Simulation summary

HSE06 gives UO6S (P2_1/c) a theoretical minimum direct energy gap of 4.09 eV. r²SCAN predicts that CrB (Pnma) has a theoretical density of 6.17 g cm⁻³, a formation energy ΔE_cp relative to the most competing phases of 30 meV atom⁻¹, an atomization energy per atom of 5.21 eV per atom and a N(E_F) of 0.86 per eV per atom. Experimentally, CrB (orthorhombic, Cmcm) has a density of 6.11 g/cm³ (X-ray density). r²SCAN predicts that Bi2Pd5Y (I4/mmm) has a B_0 of 49 GPa. r2SCAN+rVV10 gives a (001) slab of AlMg2Ac5Si2N10 (P2_1/m) an ionization potential (semilocal DFT) of 2.70 eV and an EA (semi-local DFT) of 1.57 eV. r²SCAN predicts that SnGe2Si (Pc) has a shear modulus G of 49 GPa and a modulus of elasticity of 118 GPa. r2SCAN+rVV10 predicts that WTeS (Pnnm) has a formation energy from the elements of -0.48 eV per atom. r²SCAN predicts that OsIr3 (P63/mmc) has a theoretical density of 22.45 g cm⁻³, a formation energy ΔE_cp relative to the most competing phases of 79 meV atom⁻¹, an atomization energy per atom of 7.31 eV per atom and a N(E_F) of 1.02 per eV per atom. r²SCAN predicts that a (011) slab of VAl2O4 (Imma) has a surface energy per unit area of 1.85 J m⁻².